Calculated properties

Within ωB97X-D3(BJ), gaseous WOCl4(AsH3)⁺ (doublet, in loosely held pieces, cation of: (arsine)tetrachlorooxotungsten) (remark: DFT may falsely share the charge between the ion's pieces) is found to have a lowest Hirshfeld atomic spin density among the Cl atoms of 0.01 and a maximum Hirshfeld atomic spin population for Cl of 0.23.

Al substituting for Ta in a stack of amorphous HfO2 sandwiched between TaN(001) electrodes, with 4.8 nm⁻² of excess O (electrode plane in contact with the oxide, interface 1, first shell of 5 N + 1 O, defect coverage 8.0×10¹³ cm⁻²) was studied in GGA-PBEsol (remark: one site in one model), where its atoms-in-molecules (AIM) net charge on the aluminum atom equals 2.46 e.

Interstitial H in beta-Ga2O3 in C2/m (in its lowest form at each charge) was studied in r²SCAN (remark: not checked against measurements), where its relaxation volume at charge +1, Fermi level at the top of the valence band equals 2.7 Å³, its relaxation volume in charge state +1 with the Fermi level at the conduction band minimum equals 9.9 Å³, its dΔE_f/dε for (001) in-plane biaxial strain (positive in tension), q = +1, ε_F = 0 at the VBM equals -31 meV/% and its first derivative of the defect formation energy with respect to tensile strain, [100] uniaxial stress, q = +1, Fermi level pinned at the top of the valence band equals -12 meV/%.

ScBe5 in P6/mmm, #191 (r2SCAN-relaxed structure) was studied in r²SCAN, where its areal ballistic conductance for transport normal to the (0001) plane equals 0.584 ×10¹⁵ S/m², its areal ballistic conductance for transport normal to the (10-10) plane equals 0.600 ×10¹⁵ S/m², its areal ballistic conductance for transport normal to the (11-20) plane equals 0.624 ×10¹⁵ S/m² and its areal ballistic conductance for transport normal to the (10-11) plane equals 0.657 ×10¹⁵ S/m².

Within optB88-vdW//rev-vdW-DF2, SiCl2I* ⟶ SiClI* + Cl* at the Si-terminated (011) facet of PtSi (lattice constants b < a < c) (remark: not checked against measurements) is found to have an energy of reaction with all species adsorbed separately of -0.37 eV.

Within ωB97M-V//ωB97X-D3(BJ), dissociative electron capture by gaseous SeOF3 to give SeF3 + O⁻ (remark: not checked against measurements) is found to have a thermochemical onset at 0 K of 1.11 eV.

SiH3(NSi2H6) adsorbed on a full inhibitor layer of (dimethylamino)trimethylsilane (bound by SiMe3(NMe2) → SiC5H14N* + ½ H2; 2.0 per nm²) on bare tungsten(110) (surface cell area 1.48 nm²) was studied in r2SCAN+rVV10 (remark: not checked against measurements; the inhibitors move aside, over an unknown barrier), where its energy of molecular adsorption, with negative values meaning bound equals -2.94 eV.

Within r2SCAN on HSE06 geometries, the B–H complex (B_C–H_i) in 4H-silicon carbide in P6_3mc, #186 (4H polytype, charge -1, spin 1/2, on the quasi-cubic site of C, about Cs symmetry, nucleus: Si with 1 H at 1.70 Å, 3 C at 1.87 to 1.89 Å and 1 B at 1.99 Å, 1.7 Å from the atom with the most spin) (remark: this charge is never the stable one; rough, as it's sensitive to the k-mesh; the isotropic part lacks core polarization) is found to have an A_iso(²⁹Si) of -129 MHz and an anisotropic part b of the silicon-29 hyperfine interaction (where A∥ = a + 2b) of -4.05 MHz.